Q: What does optB86b-vdW on r²SCAN geometries give for the vanadium interstitial in hexagonal titanium silicocarbide (P63/mmc) (remark: not checked against measurements)?
A: The solution energy (against bulk V) is 2.12 eV.

Task: estimate the r2SCAN result for N on P's site at the In core of the 30° Shockley partial in cubic indium(III) phosphide (F-43m) (Burgers vector 1/6⟨112⟩, line along ⟨110⟩, glide plane (111), core structure: glide set, with its core atoms paired along the line, one defect per 16.7 Å of line) (remark: this method missed its lab check in Si).
Answer: binding energy to the dislocation (positive if they attract, charge 0) 0.35 eV

Q: What does r2SCAN give for cleavage through a sheet of Re on Ta sites in the (10-10) plane of TaN (P-6m2) (WC-type structure, 2.95 Re per nm² or 1 per 4 primitive cells of the plane, neutral cell, cut between atomic planes 1.70 Å apart, with N outermost on one side and Ta on the other, with Re on the relaxed surface after cleaving, on the side cut with Ta outermost) (remark: r2SCAN probably overstates the clean faces' magnetism)?
A: The Bader charge of Re is 0.54 e, the shortest Re-N distance is 2.124 Å, the height of Re above the outermost host atom is -0.56 Å and the magnetic moment of Re is 0.26 μB.

Task: estimate the r2SCAN result for heavily selenium-doped BAs (F-43m, 2.3×10²¹ dopant atoms/cm³ on 6.25% of the arsenic sites) (periodic array of neutral dopants, at the undoped r2SCAN lattice, no spin-orbit coupling) (remark: not checked against measurements).
Answer: number of free electrons per dopant 1

Q: What does RPBE//rev-vdW-DF2 give for the step Ru(acac)3* → Ru(CH3C(O)CHC(CH2)O)(acac)2* + H* on the (10-15) face of ruthenium precovered by 5.9 O atoms per nm² (1.69 nm² cell, acac: acetylacetonate) (remark: the layer rearranges into a higher form than its reference, and a lower one may exist; the search may have missed a lower arrangement of the layer)?
A: The energy of the transition state relative to the gas-phase reactant is 2.26 eV and the energy of the transition state less that on the clean surface, both relative to the gas is 2.97 eV.

Q: What does rev-vdW-DF2 give for an ordered monolayer of the carboxylic acid C12H24O2 (R-COOH → RCOO* + ½ H2, R = undecyl) on bare Pt(111) substrate (3.75 molecules per nm², 1 per cell)?
A: The number of gauche bonds in the tails is 0 per cell, the mean number of bonds to the surface is 2 per molecule and the mean bond length from the molecule's O to the surface's Pt is 2.12 Å.

Q: What does HSE06-D3//r²SCAN+rVV10 give for O2 adsorbate on NH2-modified α-cristobalite SiO2(101) (NH2: 4.9 nm⁻²) (coverage 0.61 per nm², intact) (remark: not checked against measurements; the surface is metastable, as it has a lower form)?
A: The adsorption energy (negative if bound) is -0.12 eV.

Task: estimate the HSE06 result for a defect pair of a Sr-for-Hf substitution and the H interstitial in orthorhombic hafnia (Pca21) (charge 0, spin 1/2, about C1 symmetry, nucleus: O with 1 O at 2.06 Å, 2 Hf at 2.08 to 2.09 Å and 1 Sr at 2.32 Å, with the most spin) (remark: this charge is never the stable one; the electron may be partly the host's own).
Answer: isotropic ¹⁷O hyperfine coupling a -57.4 MHz, axial ¹⁷O hyperfine coupling b (A∥ = a + 2b) -96.6 MHz, quadrupole coupling eQVzz/h of ¹⁷O -9.87 MHz, field-gradient asymmetry η 0.40, net spin on the atom (in its Voronoi cell) 0.595 electrons and net s spin on the atom (in its PAW sphere) 0.011 electrons

Task: estimate the PBE0-D3(BJ)//ωB97X-D3(BJ) result for the gas-phase oxidative addition CuI + CH3OH → CuH(CH3O)I (remark: the same calculation in ωB97M-V missed its lab check on activation energies).
Answer: activation enthalpy at 298 K (from separated reactants, triplet path) 255.3 kJ/mol

Q: What does HSE06 give for an Os-for-Ga substitution in monoclinic IGZO (P2/m) (Ga and Zn ordered in rows, charge 0, spin 3/2, about Cs symmetry, nucleus: Os with 5 O at 1.95 to 2.22 Å, part of the defect and with the most spin) (remark: transition-metal guests' couplings missed their lab check; much of the isotropic part may be the PAW potential's error; the PAW potential made test molecules' isotropic parts too large; the orbital term is left out, and may be large; the isotropic part lacks core polarization; in a test radical the isotropic part was over 25% off the all-electron value)?
A: The isotropic ¹⁸⁹Os hyperfine coupling a is -3.78 MHz.

Task: estimate the harmonic transition-state theory on rev-vdW-DF2 result for the reaction Ir(cod)(Cp)* → Ir(cyclo[CCHCHCHCH])(cod)* + H* on Ir(211) precovered with 7.7 CO per nm² (1.82 nm² cell, cod: 1,5-cyclooctadiene) (remark: this method missed its lab check on clean surfaces' barriers; the saddle has no imaginary mode on a rigid slab; the barrier may be too low, as DFT didn't follow the whole path; any barrier to entering the layer is left out; may be too fast, as any rise to the separated fragments isn't counted).
Answer: log10 of the reaction probability per collision from the gas (300 °C, if the layer doesn't block it) 0.0

Task: estimate the PBEsol result for interphase-boundary diffusion of Cl along the coincidence-matched Mo(110)/Ti(0001) interface (matched at 15:14 surface cells, rotated by 0.4°, Ti strained by 1.4% and -0.6%) (remark: the same calculation in r2SCAN missed its lab check; an idealized interface; metastable, as the host can rebuild around the defect; the defect probably lies lower away from the interface; not relaxed in its magnetic state; may depend on the cell's width; the interface's composition is only metastable; a lower structure of the clean boundary exists).
Answer: migration barrier of the Cl interstitial or interstitialcy (along [-111]) 3.45 eV

Task: estimate the RPBE result for a lone Co adatom on two epitaxial Ir monolayers strained to the in-plane lattice of the underlying Rh(111) (remark: not checked against measurements; the added element's arrangement is assumed).
Answer: hopping diffusion barrier in the easiest direction 0.209 eV

Task: estimate the PBEsol at r²SCAN's lattice result for a defect pair of a Si-for-As substitution and a Te-for-As substitution in zinc blende gallium(III) arsenide (charge 0, Cs symmetry, local vibrational mode: the highest of 3).
Answer: harmonic wavenumber (64-site cell, one k-point) 398 cm-1

Task: estimate the RPBE//rev-vdW-DF2 result for CoH(PF3)4/Si-terminated CoSi2(111) with an Co precoverage of 6.1 nm⁻² (1.49 nm² cell) (remark: the same calculation in rev-vdW-DF2 missed its lab check on clean surfaces; an adsorbed state may be short-lived; it binds differently on the clean surface).
Answer: change in adsorption energy from the clean surface (positive if weaker) 0.08 eV

Task: estimate the r²SCAN+rVV10 result for the etch step (*Ge)SiHCl2 + HF(g) → *GeH + SiHCl2F(g) (HF breaking the last Si-Ge back bond) on slab of Ge(111) whose top-layer atoms are each capped with one H (1.25 nm² cell) (remark: this method missed its lab check on barriers).
Answer: activation barrier (from the adsorbed state) 1.47 eV, transition-state energy (relative to the separated reactants) 1.24 eV and reverse barrier (from the adsorbed products) 2.44 eV

Task: estimate the rev-vdW-DF2 result for monolayer 1T-PtSe2 (free-standing) containing CO_Se.
Answer: most stable charge with Fermi level in mid gap 0.00 e

Task: estimate the r2SCAN result for a Ga atom (neighbours O at 1.84, 1.90 and 1.94 Å; H at 1.56 Å; nearest metal Ga at 2.98 Å; 1.56 Å from the defect) at an O vacancy holding one H (charge +1; as H on metal; the missing O was bonded to 3 Ga; nearest metals Ga at 1.6 Å, Ga at 2.7 Å, Ga at 3.2 Å, Ga at 3.4 Å and Zn at 3.4 Å) in amorphous ternary oxide containing gallium and zinc in a mole ratio of 2 to 1 (remark: such values missed their lab check; a learned potential made the glass; the sign means little, as η is near 1).
Answer: quadrupole coupling C_Q of ⁷¹Ga -28.1 MHz and field-gradient asymmetry η 0.91

Task: estimate the HSE06 result for a defect pair of a Si-for-Hf substitution and a vacancy on the O sublattice in ordered Hf0.5Zr0.5O2 (Pc) (polar orthorhombic phase, Hf and Zr in alternate (001) planes, charge +1, spin 1/2, on the O site with 2 Hf and 2 Zr at a mean 2.19 Å, about C1 symmetry, nucleus: Hf with 6 O at 2.02 to 2.28 Å, with the most spin) (remark: hardly checked against measurements for such a metal; this charge is never the stable one; the isotropic part lacks core polarization).
Answer: isotropic ¹⁷⁷Hf hyperfine coupling a 131 MHz and axial ¹⁷⁷Hf hyperfine coupling b (A∥ = a + 2b) 10.8 MHz

Task: estimate the CCSD(T)//ωB97X-D3(BJ) result for the gas-phase electron-impact dissociative ionization e + OsO3F2 → OsO3F⁺ + F + 2e (remark: not checked against measurements; some of this molecule's thresholds have a large triples correction).
Answer: thermochemical threshold energy at 0 K 12.55 eV

Q: What does PBEsol on r²SCAN geometries give for Ta on Mo's site in MoN (Pnma) (rich limits set by the pure elements or spontaneous vacancies, ignoring other compounds) (remark: not checked against measurements; the perfect host can distort, which makes this less sure)?
A: The solution energy (Mo-rich, Ta from bulk Ta) is -1.07 eV and the solution energy (N-rich, Ta from bulk Ta) is -2.14 eV.

Q: What does HSE06 ΔSCF on r²SCAN geometries give for a cadmium–tellurium divacancy in zinc blende cadmium telluride (F-43m) (charge +2, atom: Cd with 3 Te at 2.74 to 2.78 Å, 3.5 Å from the defect) (remark: such values missed their lab check, which had only other elements)?
A: The core-level Cd 3d binding-energy shift (relative to the perfect crystal) is 0.98 eV.

Q: What does r²SCAN on r²SCAN+rVV10 geometries give for reacted HBr (split into Br (with no bond to the surface) and H (on O)) on hydroxylated anatase TiO2(001) slab with 4.7 terminally bound OH per nm² of surface (coverage 0.78 per nm²) (remark: the real surface's full reconstruction is left out; other products may be lower)?
A: The shift of the vacuum level by the adsorbate (relative to the adsorbate-free surface) is 1.01 eV.

Q: What does ωB97X-D3(BJ) give for the gas-phase protolysis SiClF2CH3 + HF → SiClF3 + CH4?
A: The reaction entropy at 298 K and 1 bar is -15.0 J/(mol K) and the zero-point contribution to the reaction enthalpy is 4.1 kJ/mol.

Task: estimate the HSE06 result for a Mg-for-Si substitution in 3C-silicon carbide (F-43m) (net spin 2 μB at charge 0 and 1 μB at charge -1) (remark: such values missed their lab check).
Answer: emission width at 0 K (electron capture at charge 0) 0.42 eV and emission width at 0 K (hole capture at charge -1) 0.34 eV

Q: What does HSE06 give for a Na-for-Ga substitution in beta-gallium(III) oxide (C2/m) (on the Ga site with 6 O neighbours at a mean 2.00 Å, net spin 0 μB at charge 0 and 1 μB at charge -1) (remark: a lower electronic state was found; one vibration describes it poorly; from an extrapolated curve; such values missed their lab check)?
A: The Huang Rhys factor (charge -1, from the geometry of charge 0) is 120.

Q: What does PBEsol on r²SCAN geometries give for Mg diffusion via vacancies in cubic trinickel silicide (Pm-3m) (on Ni's site, paired with a vacancy of Ni) (remark: not checked against measurements; an upper bound; activation energies built on it missed their lab check)?
A: The migration barrier (in all three dimensions) is 1.24 eV and the top of the highest hop in which the guest moves (above the lowest guest-vacancy pair) is 0.33 eV.

Task: estimate the r²SCAN+rVV10 result for the reaction Sn-O + CH3OH → Sn-OCH3 + H-O of one molecule with one Sn-O bond in amorphous SnO2 network (at one 2.09 Å bond picked for a low product, with the attacked Sn bonded to 6 O, and the leaving O to 3 Sn at angles of 106° and 124° to the bond, before the molecule comes) (remark: a learned potential made the glass).
Answer: Bader charge of the attacked Sn 2.56 e and Bader charge of the leaving O -1.26 e

Q: What does PBEsol + Boltzmann transport give for monoclinic cobalt monogermanide (remark: the same calculation in r2SCAN missed its lab check)?
A: The phonon-limited resistivity at 373 K (xx, along a) is 63.4 μΩ cm, the phonon-limited resistivity at 373 K (yy, along b) is 8.51 μΩ cm, the phonon-limited resistivity at 373 K (zz) is 52.8 μΩ cm, the phonon-limited resistivity at 373 K (xz) is 0.967 μΩ cm and the phonon-limited resistivity at 373 K (averaged over directions) is 19.7 μΩ cm.

Task: estimate the HISS result for a N-for-O substitution in hexagonal lanthana (net spin 1 μB at charge +2 and 0 μB at charge +1) (remark: one charge is never the lowest (negative U); such values missed their lab check).
Answer: emission width at 0 K (electron capture at charge +2) 0.49 eV

Q: What does r²SCAN+rVV10//rev-vdW-DF2 give for the reaction C2H4* → 2 CH2* on Al-terminated NiAl(100) (remark: the same calculation in rev-vdW-DF2 missed its lab check)?
A: The activation barrier from the adsorbed reactant is 1.65 eV and the energy of the transition state relative to the gas-phase reactant is -0.27 eV.

Q: What does optB86b-vdW on r²SCAN geometries give for Mo diffusion via vacancies in cubic ScAl (Pm-3m) (on Al's site, paired with a vacancy of Al) (remark: not checked against measurements; the whole cell distorts, so it may depend on the cell's size; an upper bound; activation energies built on it missed their lab check)?
A: The migration barrier (in all three dimensions) is 2.76 eV and the top of the highest hop in which the guest moves (above the lowest guest-vacancy pair) is 2.51 eV.